Computed values

Within HSE06 hybrid DFT, a defect pair of a vacancy on the N sublattice and a Zn dopant on a Ga site (V_N–Zn_Ga) in hexagonal GaN (charge +1, spin 1/2, about Cs symmetry, nucleus: Ga with 4 N at 1.93 to 2.00 Å, 5.28 Å from the atom with the most spin, mean of 2 alike) (remark: this charge is never the stable one; rough, as it's sensitive to the k-mesh; the isotropic part lacks core polarization) is found to have a principal ⁶⁹Ga hyperfine value (smallest in size) of 17.3 MHz, a principal ⁶⁹Ga hyperfine value (middle in size) of 17.5 MHz and a principal ⁶⁹Ga hyperfine value (largest in size) of 22.3 MHz.
Li on Ga's site next to Sn on Ga's site in β-Ga2O3 (C2/m) (charge +1, spin 1, on the Ga site with 4 O at a mean 1.84 Å and the Ga site with 6 O at a mean 2.00 Å, about Cs symmetry, nucleus: Ga with 4 O at 1.82 to 1.86 Å, 3.31 Å from the atom with the most spin, mean of 2 alike) was studied in HSE06 hybrid DFT (remark: the isotropic part lacks core polarization), where its principal ⁶⁹Ga hyperfine value (smallest in size) equals -6.52 MHz, its principal ⁶⁹Ga hyperfine value (middle in size) equals -7.30 MHz and its principal ⁶⁹Ga hyperfine value (largest in size) equals -7.37 MHz.
A defect pair of a Ga dopant on a Si site and an As dopant on a Si site (Ga_Si–As_Si) in low quartz (SiO2) (charge +1, spin 1/2, about C1 symmetry, nucleus: Ga with 4 O at 1.75 to 1.94 Å, part of the defect, 1.94 Å from the atom with the most spin) was studied in HSE06 hybrid DFT (remark: HSE06, which gave the structure, may spread the hole too far; the isotropic part lacks core polarization), where its principal ⁶⁹Ga hyperfine value (smallest in size) equals -58.8 MHz, its principal ⁶⁹Ga hyperfine value (middle in size) equals -60.4 MHz and its principal ⁶⁹Ga hyperfine value (largest in size) equals -63.1 MHz.
Within HSE06 hybrid DFT, a defect pair of a S dopant on a P site and an O dopant on a P site (S_P–O_P) in zinc-blende GaP (No. 216) (charge +1, spin 1/2, about Cs symmetry, nucleus: Ga with 4 P at 2.35 to 2.36 Å, 3.93 Å from the atom with the most spin, mean of 2 alike) (remark: this charge is never the stable one; the isotropic part lacks core polarization) is found to have a principal ⁶⁹Ga hyperfine value (smallest in size) of 75.9 MHz, a principal ⁶⁹Ga hyperfine value (middle in size) of 77.7 MHz and a principal ⁶⁹Ga hyperfine value (largest in size) of 93.4 MHz.
Within HSE06 hybrid DFT, W at an interstitial site (W_i) in cubic GaAs (charge +2, spin 1, about C3v symmetry, nucleus: Ga with 4 As at 2.38 to 2.53 Å and 1 W at 2.69 Å, 2.69 Å from the atom with the most spin, mean of 3 alike) (remark: the isotropic part lacks core polarization) is found to have a principal ⁶⁹Ga hyperfine value (smallest in size) of -57.5 MHz, a principal ⁶⁹Ga hyperfine value (middle in size) of -58.2 MHz and a principal ⁶⁹Ga hyperfine value (largest in size) of -61.7 MHz.